Formula; Space group; Case; Theory; Remark; Result; expt.
LiBaBi; P-6m2; (11-20) slab, 7.3 Å slab; PBE+rVV10L; -; work function 3.24 eV; -
SnGe3F8; C2; -; r2SCAN+rVV10; -; average volume per atom 15.8 Å³/atom; -
CuIn5Se8; F-43m; neutral Cu_In defect (4-fold site), 28-atom host supercell; r²SCAN; -; average DOS within approximately ±0.4 eV of the Fermi level 0.497 states/eV per atom; -
tetragonal perovskite lead titanate; -; neutral Vac_O defect (1-fold site), 30-atom host supercell; PBE0; -; "calculated largest gap near E_F 1.736 eV; calculated energy of the lowest unoccupied state relative to the highest occupied state 1.710 eV"; -
PdNiGeSi; Pmn21; -; SevenNet-0 (machine-learned potential); "doubtful: it relaxed to a cell whose proportions differ from the given one's by over 8%; without LO-TO splitting"; maximum zone-center phonon frequency (no LO-TO splitting) 370 cm⁻¹; -
TiCrFe2S4; P2/m; -; LAK; doubtful; magnetic moment per atom 1.00 μB per atom; -
SiGe; Imm2; neutral Vac_Ge defect, -1% biaxial strain in the (001) plane (tetragonal {100}), 32-atom supercell, Si-rich conditions; LDA; -; defect formation energy 3.36 eV; -
TiMoC; I-4m2; (100) slab, 6.3 Å slab; GGA-PBEsol; -; work function 4.05 eV; -
rock-salt barium oxide; Fm-3m; (001) slab, 8.4 Å slab; r2SCAN+D3(BJ); -; calculated energy gap 2.40 eV; bulk BaO (Fm-3m): band gap 4.2 eV (single crystal)
CuAu-ordered AlGaN2; -; neutral Vac_N defect, 32-atom host supercell; r²SCAN; -; "net spin magnetisation per cell 1 Bohr magnetons; largest on-site spin moment 0.068 Bohr magnetons"; -
Ta4NbC5; R-3m; Cl substituting for C (site 2 of 3), 1 in 20; r²SCAN; doubtful: it includes the strain energy of another functional's geometry; energy of substitution 3.17 eV; -
CdZn5Te2SSe3; Cm; -; GGA-PBE; -; effective mass of electrons 0.11 m_0; -
lonsdaleite (C); P63/mmc; (10-11) surface, 16.4 Å film, hydrogen-capped; GGA-PBE; -; surface energy referenced to the bulk and molecular H2 -0.954 J/m²; -
Sn2GeSi; R3m; -; GGA-PBEsol; doubtful; "G_VRH 31.60 GPa; Hill-averaged Young's modulus 80.17 GPa; elastic modulus C11 105.2 GPa; elastic modulus C12 38.19 GPa; elastic modulus C13 30.56 GPa; elastic modulus C33 110.1 GPa"; -
GaAl4P4As; R3m; (11-20) surface, 5.8 Å film; r²SCAN; -; surface formation energy 1.03 J/m²; -
rutile zinc fluoride; -; -; GGA-PBEsol; -; "direction-averaged optical dielectric constant 2.610; directionally averaged long-wavelength refractive index 1.615; birefringence (n_e − n_o) 0.034"; refractive index 1.497 (rutile, single crystal)